Simulation summary

Compound & Symmetry & Theory & Distance to the next valence band [eV] \\
\hline
rhombohedral AcI$_{2}$F & R3m & r²SCAN+rVV10 & 0.00 \\
LaAgF4 & P4/mmm & r²SCAN & 0.00 \\
triclinic C$_{4}$H$_{12}$BN & P$\bar{1}$ & r²SCAN+rVV10 & 0.03 \\
orthorhombic Nd$_{4}$GeO$_{8}$ & Pnma & r²SCAN & 0.00 \\
FeAsP & P2/m & r²SCAN & 0.12 \\
monoclinic PtY$_{2}$CaO$_{6}$ & P2$_{1}$/c & r²SCAN & 0.16 \\
SiO2 & C2221 & r²SCAN & 0.06 \\
cubic YLiRb$_{2}$Cl$_{6}$ & Fm$\bar{3}$m & r²SCAN+rVV10 & 0.00 \\
monoclinic V$_{2}$Cu$_{3}$Tl$_{3}$S$_{8}$ & C2 & r²SCAN & 0.15 \\
orthorhombic CaSb$_{3}$F$_{15}$ & P2$_{1}$2$_{1}$2$_{1}$ & r²SCAN & 0.00 \\
monoclinic C$_{6}$H$_{6}$ClN$_{3}$O$_{2}$ & Pc & r²SCAN+rVV10 & 0.23 \\
monoclinic LaNaK$_{2}$F$_{6}$ & P2$_{1}$/c & r²SCAN & 0.00 \\
tetragonal Cs$_{2}$SbBr$_{5}$ & I4mm & r²SCAN+rVV10 & 0.63 \\
tetragonal InMg$_{2}$K$_{2}$Cl$_{7}$ & I4/mmm & r²SCAN+rVV10 & 0.71 \\
CsK2AgS2 & Pnnm & r²SCAN+rVV10 & 0.00 \\
double perovskite ReBa$_{2}$NaO$_{6}$ & - & r²SCAN & 0.00 \\
C11H17CdCl2N3 & P-1 & r²SCAN+rVV10 & 0.14 \\
Cs3As & P63cm & r²SCAN+rVV10 & 0.00 \\
hexagonal ordered Rb$_{0.5}$K$_{0.5}$S & P$\bar{6}$2m & r²SCAN+rVV10 & 0.00 \\
tetragonal VCu$_{2}$LiSe$_{4}$ & P$\bar{4}$2m & r²SCAN & 0.38 \\
tetragonal Li$_{3}$NaGeO$_{4}$ & I4$_{1}$/a & r²SCAN & 0.00 \\
monoclinic LiN$_{3}$O$_{4}$·2H$_{2}$O & C2/c & r²SCAN+rVV10 & 0.00 \\
monoclinic RaCl$_{4}$ & C2/m & r²SCAN+rVV10 & 0.05 \\
monoclinic PaTlRb$_{2}$Te$_{4}$ & P2/m & r²SCAN+rVV10 & 0.43 \\